Computed values

formula; system; theory; remark; peak cross-section of the O K-edge absorption (1st of 3 peaks) [Mb]; peak cross-section of the O K-edge absorption (2nd of 3 peaks) [Mb]; peak cross-section of the O K-edge absorption (3rd of 3 peaks) [Mb]
amorphous InGaZnO4 generated with a cooling rate of 3 K/ps; O atom (neighbours Ga at 1.89 Å (which has 5 O), Zn at 1.95 Å (4 O), In at 2.16 Å (6 O)), sample 8, generated by quenching, no defect introduced, smeared by 1 eV, energy axis anchored to the peak position measured for ZnO; r2SCAN with a full core hole; "not checked against measurements; a learned potential made the glass"; 0.96; 0.90; 0.39